First-principles data

Within HSE06-D3//r2SCAN+rVV10, ZrCl4 adsorbed on diamond(100)-(2×1) with one H on each dimer atom (molecularly adsorbed at 0.99 per nm²) (remark: not checked against measurements) is found to have an adsorbate binding energy Eb (more negative = stronger binding) of -0.50 eV.
Within HSE06-D3//r2SCAN+rVV10, atomic S on the H-terminated Si(111) surface, with every outermost Si atom capped by one H (adsorbate loading of 0.87 per nm²) (remark: not checked against measurements; at best metastable, as a reacted form is lower in r2SCAN+rVV10; a bond of the surface opens) is found to have an adsorbate binding energy Eb (more negative = stronger binding) of -3.11 eV.
Within HSE06-D3//r2SCAN+rVV10, O/monolayer MoSe2 (freestanding) (adsorbate loading of 0.66 per nm²) (remark: not checked against measurements) is found to have an adsorbate binding energy Eb (more negative = stronger binding) of -2.29 eV and an adsorption energy relative to ½ O2 of 0.43 eV.
Within r2SCAN+rVV10//rev-vdW-DF2, adsorbed AlH3 on Cu(111) (remark: the same calculation in rev-vdW-DF2 missed its lab check; some starts fell apart, so it may be short-lived) is found to have an adsorption energy ΔE_ads (exothermic negative) of -2.26 eV and an energy of formation from Al(s) and H2(g) of -0.71 eV.
Within optB88-vdW//rev-vdW-DF2, NH3 adsorbed on Ir(211) (remark: the same calculation in rev-vdW-DF2 missed its lab check) is found to have an adsorption energy ΔE_ads (exothermic negative) of -1.43 eV.
Within r2SCAN+rVV10//rev-vdW-DF2, Al(CH3CH(CH2)CH3)2(acac) adsorbed on the Al/Ni-terminated NiAl(110) surface (acac: acetylacetonate) (remark: the same calculation in rev-vdW-DF2 missed its lab check) is found to have an adsorption energy ΔE_ads (exothermic negative) of -1.45 eV and a formation energy w.r.t. Al(s) + CH4(g) + H2O(g) + H2(g) of 8.31 eV.
SiMe3(NHSiMe3) adsorbed on α-quartz SiO2(0001) with 9.7 geminal silanols per nm² (molecularly adsorbed at 0.70 per nm²) was studied in r2SCAN+rVV10 (remark: this method missed its lab check), where its adsorbate binding energy Eb (more negative = stronger binding) equals -0.77 eV.
CH3C(CH2)CH3 adspecies on the Si termination of TaSi2(10-12) was studied in r2SCAN+rVV10//rev-vdW-DF2 (remark: the same calculation in rev-vdW-DF2 missed its lab check), where its adsorption energy ΔE_ads (exothermic negative) equals -1.12 eV and its ΔEf [CH4(g)/H2(g) reference] equals 2.58 eV.